crystal, system, method, remark, result
a free-standing (010) film of 2 cation layers cut from polar orthorhombic (Pca21) HfO2, "polar axis c, with 2 × (O replaced by 2 F) on each face per 26 Å² cell", LDA on r2SCAN+rVV10 geometries, "not checked against measurements; the film left that phase as it relaxed, and what it became depends on the search", "excess energy per surface area (mean of both faces, relative to the crystal and free HF and H2O at 0 K) -1.508 J/m²; energy relative to the bulk monoclinic (P21/c) phase and free HF and H2O at 0 K -1190.1 meV per cation; energy change from the bare film (per O replaced by 2 F, taking up HF and giving off H2O, negative if favorable) -2.888 eV; magnitude of the difference between its faces' vacuum levels 0.00 eV"
vacuum-separated ZrO2 (001) slab containing 6 cation planes and constructed from the tetragonal structure (space group P42/nmc), "indexed in a 3.6 × 3.6 × 5.2 Å basis, double-sided NH3 adsorption, 1 per side per 26 Å² cell", r2SCAN+rVV10, "not checked against measurements; the film left that phase as it relaxed, and what it became depends on the search", "excess energy per surface area (mean of both faces, relative to the crystal and free NH3 at 0 K) 0.904 J/m²; energy relative to the bulk monoclinic (P21/c) phase and free NH3 at 0 K 303.9 meV per cation; energy change from the bare film (per NH3 taken up, negative if favorable) -1.202 eV"
unsupported (101) nanosheet comprising 8 cationic layers of orthorhombic Pca21-Hf0.5Zr0.5O2, "polar axis [001], Hf planes alternating with Zr planes, O → 2 F substitution at a coverage of 1 per 37 Å² on each surface", one-shot HSE06 on r2SCAN+rVV10 orbitals and geometries, not checked against measurements; includes the effect of the field from its faces' net charge; it may have no barrier to the lower form; only metastable, "excess energy per surface area (mean of both faces, relative to the crystal and free HF and H2O at 0 K) 0.425 J/m²; energy relative to the bulk monoclinic (P21/c) phase and free HF and H2O at 0 K 188.2 meV per cation; energy change from the bare film (per O replaced by 2 F, taking up HF and giving off H2O, negative if favorable) -3.165 eV"